Simulation summary

[r2SCAN] Hf8C3N5 (#139): net magnetic moment = 0.00 μB/atom
[vdW-DF-cx] RbSnF3 (#148): net magnetic moment = 0.00 μB/atom
[HSEsol] PbMg8Hg8Cd15Se32 (P-4): net magnetic moment = 0.00 μB/atom
[r2SCAN+rVV10] thio-LISICON Li4GeS4: net magnetic moment = 0.00 μB/atom
[r2SCAN] Cs3Sr2Cl7 (#139): net magnetic moment = 0.00 μB/atom
[r2SCAN] AgZn2BO4 (#82): net magnetic moment = 0.00 μB/atom
[r2SCAN+rVV10] CaNdTe2 (P4/nmm) (remark: 4f moments left out): net magnetic moment = 0.00 μB/atom
[r2SCAN] WRu4Ga3 (#166): net magnetic moment = 0.00 μB/atom
[r2SCAN] metanatrolite (Na2Al2Si3O10) (C2): net magnetic moment = 0.00 μB/atom
[r2SCAN] K6Si2O7 (#14): net magnetic moment = 0.00 μB/atom
[r2SCAN+rVV10] MoRhP (#62): net magnetic moment = 0.00 μB/atom
[r2SCAN] Ba16PrAg8Sc7O32 (#139) (remark: 4f moments left out): net magnetic moment = 0.00 μB/atom
[r2SCAN] Al31NbO48 (#146) (remark: the magnetic order is undecided): net magnetic moment = 0.03 μB/atom
[r2SCAN] rhombohedral antimony(III) telluride: net magnetic moment = 0.00 μB/atom
[HSE06] La2W3O12 (lanthanum(III) tungstate) (#15): net magnetic moment = 0.00 μB/atom
[r2SCAN] LiIrO3 (#161): net magnetic moment = 0.00 μB/atom